Compound & Symmetry & Method & Result \\
\hline
BaEuI2Br2 & P2/c & r²SCAN+rVV10 & volume magnetization μ0M 0.34 T \\
Ba2ZnAmO6 & #225 & DFT-r2SCAN & theoretical smallest valence-to-conduction band separation at the same k-point 0.65 eV; theoretical band gap in the presence of spin-orbit coupling 0.51 eV \\
CaVP4O12 & #15 & r²SCAN+U & valence band effective density of states Nv at 300 K 4.6e+20 cm^-3; energy separation to the next valence band of the same spin 0.00 eV \\
SrCa2Al9 & #166 & DFT-r2SCAN & plasma frequency 4.20 eV; √⟨v_F²⟩ 5.61 ×10⁵ m/s; product of resistivity and mean free path 16.8 ×10⁻¹⁶ Ω m²; lowest plasma frequency ωp 4.18 eV; maximum plasma energy ħω_p 4.22 eV; ρλ along the most favorable axis 16.8 ×10⁻¹⁶ Ω m² \\